| Compound | Symmetry | Case | Theory | Result |
|---|---|---|---|---|
| GaAlAs2 | P3m1 | +2.4% strain applied along the [0001] axis | revTPSS | energy relative to the unstrained cell 5.455 meV/atom; uniaxial stress, positive in tension 3.105 GPa |
| body-centered cubic niobium | - | -3% strain along [110], no Poisson relaxation | GFN1-xTB (tight binding) | energy relative to the unstrained cell 7.357 meV/atom; uniaxial stress, positive in tension -5.420 GPa |
| rocksalt sodium bromide | Fm-3m | biaxial ε∥ = +1%, (111) plane | PET-MAD-S 1.6 (machine-learned potential) | energy relative to the unstrained cell 0.647 meV/atom; mean in-plane stress, positive in tension 0.392 GPa |
| YAlN2 | P3m1 | +2% biaxial strain in the (0001) plane, other dimensions held | DFT-PBEsol | energy relative to the unstrained cell 9.825 meV/atom; mean in-plane stress, positive in tension 5.438 GPa |
| OsO2 | P42/mnm | -3% biaxial strain in the (110) plane | PET-OMat-S (machine-learned potential) | energy relative to the unstrained cell 44.58 meV/atom; mean in-plane stress, positive in tension -22.82 GPa |
| rock-salt PbSe | Fm-3m | -3% uniaxial strain along [001], other dimensions held | DFT-PBEsol | energy relative to the unstrained cell 12.70 meV/atom; uniaxial stress, positive in tension -5.006 GPa |
| antifluorite lithium selenide | - | biaxial ε∥ = +2%, (111) plane | MS2 | energy relative to the unstrained cell 3.753 meV/atom; mean in-plane stress, positive in tension 1.621 GPa |
| MgGeN2 | R3m | -1.2% biaxial strain in the (0001) plane | DFT-PBE | energy relative to the unstrained cell 3.850 meV/atom; mean in-plane stress, positive in tension -3.953 GPa |
| BN | F-43m | -3% uniaxial strain along [110], other dimensions held | SevenNet-0 (machine-learned potential) | energy relative to the unstrained cell 12.83 meV/atom; uniaxial stress, positive in tension -23.71 GPa |
| wurtzite aluminum nitride | P63mc | biaxially strained by +1% in the (0001) plane, cell otherwise fixed | DFT-PBEsol | energy relative to the unstrained cell 3.232 meV/atom; mean in-plane stress, positive in tension 4.953 GPa |
| delafossite ScCuO2 | R-3m | biaxial ε∥ = +3%, (10-10) plane | DFT-PBEsol | energy relative to the unstrained cell 21.89 meV/atom; mean in-plane stress, positive in tension 9.120 GPa |
| antifluorite potassium telluride | - | biaxial ε∥ = -1%, (001) plane | DFT-r2SCAN | energy relative to the unstrained cell 0.797 meV/atom; mean in-plane stress, positive in tension -0.264 GPa |